Compound  Space group  Method  Calculated band gap including spin-orbit coupling [eV]
monoclinic V2HfSe6  C2/m  r²SCAN+rVV10  0.00
orthorhombic Rh3Co3W2  Amm2  DFT (r2SCAN)  0.00